Calculated properties

| Formula | Case | Functional | Remark | Lowest segregation energy, referenced to a substitutional site in bulk Cu (negative values favour segregation) [eV] |
|---|---|---|---|---|
| Ti at the Σ13 (320)[001] symmetric tilt grain boundary in fcc Cu | Γ = 1/0.69 atoms/nm² | DFT-r2SCAN | this method missed its lab check | -0.57 |